DFT results

Within HSE06, a S(C)-C(i) pair in 4H-carborundum (at the h site of C, total magnetic moment 1 μ_B for q = +1 and 0 μ_B for q = 0, metastable configuration for q = 0) is found to have a transition level above valence band (+1/0) of 1.66 eV and a transition level below conduction band (+1/0) of 1.48 eV.